{"compound": "the gas-phase reaction Ru(dmpd)2 + Si(OH)(NH2)3 → Ru(OSi(NH2)3)(dmpd) + Hdmpd", "system": "second reactant: a molecular model of a silanol on nitride; surface modeled: silicon nitride; Hdmpd: 2,4-dimethyl-1,3-pentadiene, dmpd: 2,4-dimethylpentadienyl", "method": "transition-state theory with Eckart tunneling on PW6B95-D3(BJ)//ωB97X-D3(BJ)", "remark": "not checked against measurements", "decadic logarithm of the reaction rate constant in cm³ per molecule per second at 100 °C in the high-pressure limit": -25.2, "decadic logarithm of the reaction rate constant in cm³ per molecule per second at 200 °C in the high-pressure limit": -23.3, "decadic logarithm of the reaction rate constant in cm³ per molecule per second at 300 °C in the high-pressure limit": -22.1, "decadic logarithm of the reaction rate constant in cm³ per molecule per second at 400 °C in the high-pressure limit": -21.2}
{"compound": "protolytic elimination of CH₄ from Ta(CH₃)(NH₂)₂Cl₂ + NH₃ to form Ta(NH₂)₃Cl₂ in the gas phase", "method": "transition-state theory with Eckart tunneling on ωB97M-V//ωB97X-D3(BJ)", "remark": "this method missed its lab check on rates", "decadic logarithm of the reaction rate constant in cm³ per molecule per second at 100 °C in the high-pressure limit": -20.6, "decadic logarithm of the reaction rate constant in cm³ per molecule per second at 200 °C in the high-pressure limit": -19.4, "decadic logarithm of the reaction rate constant in cm³ per molecule per second at 300 °C in the high-pressure limit": -18.6, "decadic logarithm of the reaction rate constant in cm³ per molecule per second at 400 °C in the high-pressure limit": -17.9}